Calculated properties

Calculations on HfZrMo2O10 in P-1 with MS-PBEl yield a calculated bandgap energy of 2.4 eV.

Calculations on Fe3Co4NiB4 in Amm2 with HSE03 yield a density of states within about 0.4 eV of the Fermi energy of 0.335 states/eV per atom, a near-E$_{F}$ spin polarization of -32.29 % and a largest atomic spin magnetic moment of 2.882 μB.

With DFT-HSE06, we obtain for Zn substituting for As in Ag3AsO4 in P-43n (1 in 4) a density of states within about 0.4 eV of the Fermi energy of 0.353 states/eV per atom.

Calculations on Ni$_{2}$AgCuIn$_{8}$ intermetallic in P422, tetragonal with r2SCAN+rVV10 yield a heat of formation of -0.1 eV/atom.

Calculations on the (110) surface of Ti2NbSb in P4/mmm (4.9 Å film) with DFT-HSE06 yield a workfunction of 4.3 eV.

With EAM (force field), we obtain for FePt$_{2}$Ni intermetallic in I$\bar{4}$m2, tetragonal an incompressibility of 217 GPa.

With v2-sregTM, we obtain for a (11$\bar{2}$0) slab of ordered MnAs$_{0.5}$Sb$_{0.5}$ in P$\bar{6}$m2, hexagonal (d$_{slab}$ = 5.6 Å) a density of states within about 0.2 eV of the Fermi energy of 0.579 states/eV per atom, a near-E$_{F}$ spin polarization of 6.83 % and a largest atomic spin magnetic moment of 3.738 μB.

With MGGAC, we obtain for Ag$_{3}$PSe$_{4}$ in Pmn2$_{1}$, orthorhombic a calculated width of the largest electronic gap close to E$_{F}$ of 1.389 eV and a calculated electronic gap between occupied and empty levels of 1.389 eV.

With HSE12, we obtain for a (110) slab of ordered InSe$_{0.5}$S$_{0.5}$ in Pmn2$_{1}$, orthorhombic (d$_{slab}$ = 11.4 Å) a calculated lowest direct bandgap of 1.554 eV.

Calculations on a (110) slab of Zr$_{5}$Zn intermetallic in P4/mmm, tetragonal (d$_{slab}$ = 8.9 Å) with DFT-r2SCAN yield a density of states within about 0.2 eV of the Fermi energy of 1.460 states/eV per atom.

With rev-vdW-DF2, we obtain for a (110) slab of CaPtPdIn intermetallic in F$\bar{4}$3m, cubic (d$_{slab}$ = 9.4 Å) (remark: doubtful: it includes the strain energy of another functional's geometry) a surface energy σ of 0.8 J m⁻².

With r2SCAN+D3(BJ), we obtain for Si$_{2}$CGe in Fmm2, orthorhombic (remark: doubtful: it includes the strain energy of another functional's geometry) a heat of formation of 0.4 eV/atom.